Simulation summary

orthorhombic tin lead germanide (SnPbGe2) in Pmc21, No. 26 (+1.6% (001) biaxial strain, out-of-plane dimension fixed) was studied in r2SCAN (remark: without LO-TO splitting), where its highest zone-center phonon equals 216 cm⁻¹.
Within PBEsol, Cd4S3O in P-43m is found to have a mean lattice thermal conductivity at 300 K of 6.604 W/(m K) and a mean lattice thermal conductivity at 300 K with a single isotope of each element of 6.786 W/(m K).
Within HSE06, rhombohedral sodium scandium indium chloride (Na2ScInCl6) in R3, No. 146 is found to have a calculated smallest direct gap of 4.022 eV.
Within r2SCAN, orthorhombic yttrium zirconium boride (YZrB4) in Immm, No. 71 is found to have a volume of 11.2 Å³ per atom.
Within HSE06, tetragonal MnRh2Al3 intermetallic in P4/mmm, No. 123 (ε_biax = +1% in the (110) plane) is found to have a calculated band gap of 0.00 eV.
rhombohedral cadmium zinc telluride (CdZn6Te7) in R3m, No. 160 was studied in PET-OMAD-S (machine-learned potential), where its elastic constant C44 equals 18.88 GPa, its Poisson's ratio (Hill average) equals 0.305, its longitudinal speed of sound in a polycrystal equals 3.624 km/s, its transverse speed of sound in a polycrystal equals 1.918 km/s and its elastic Debye temperature equals 208.1 K.
MgAsSe2Br in C2/m was studied in PBEsol, where its volume equals 24.2 Å³ per atom.
tetragonal K2GeMoN4 in I-4, No. 82 was studied in DD-r²SCANH, where its calculated band gap equals 3.89 eV.
Within PET-OMAD-S (machine-learned potential), Zn2Sn2Bi3As in C2 is found to have a volume of 31.4 Å³ per atom.
Within r2SCAN, Ag3AuAl4 in P4/mmm is found to have a density of 7.949 g/cm³, a mean distance to the nearest neighbour of 2.776 Å, a lattice constant a of 3.390 Å, a lattice constant c of 11.43 Å and a mean distance from the Ag site to its 8 nearest neighbours of 2.797 Å.
monoclinic Li3AsSe3S in Cm, No. 8 (at the lattice parameters of Li3SbSe3S) was studied in r2SCAN, where its lowest optical phonon at the zone centre (negative if imaginary) equals 65.55 cm⁻¹.
Within MS1, triclinic In2TiAlSb2P2 in P1, No. 1 is found to have a largest spin moment on one atom of 0.876 μB.